{"formula": "NdCr(BO3)2", "sg": "R-3", "xc": "HSE06", "remark": "4f levels left out", "theoretical band gap [eV]": 5.1}
{"formula": "TlPbMn2SeBr5", "sg": "P2_1/m", "xc": "r2SCAN+U+rVV10", "theoretical band gap [eV]": 2.2}
{"formula": "Li2SmScFe2H12", "sg": "I-42d", "xc": "HSE06", "remark": "4f levels left out", "theoretical band gap [eV]": 3.9}
{"formula": "scheelite LuNbO4", "xc": "HSE06", "theoretical band gap [eV]": 5.3}
{"formula": "(SOF3)(BF4)", "sg": "R3m", "xc": "HSE06", "theoretical band gap [eV]": 7.3}
{"formula": "BiNOF6", "sg": "R3", "xc": "r2SCAN+rVV10", "theoretical band gap [eV]": 2.8}
{"formula": "Ti2WB2C2", "sg": "R-3m", "xc": "r2SCAN", "theoretical band gap [eV]": 0.0}
{"formula": "LiY3MgAs4", "sg": "R3m", "xc": "HSE06", "theoretical band gap [eV]": 0.0}
{"formula": "PbSn2O6", "sg": "Pbcn", "xc": "HSE06", "theoretical band gap [eV]": 1.9}
{"formula": "Be4As2Te", "sg": "I-4m2", "xc": "HSE06", "theoretical band gap [eV]": 1.4}
{"formula": "Bi2MgTiO6", "sg": "P2_1/c", "xc": "HSE06", "theoretical band gap [eV]": 3.4}
{"formula": "RbErCdCl6", "sg": "P312", "xc": "HSE06", "remark": "4f levels left out", "theoretical band gap [eV]": 5.8}